C6H6FNO (P21)
functional: rVV10
average distance from the F site to the atoms in its nearest-neighbour shell: 1.379 Å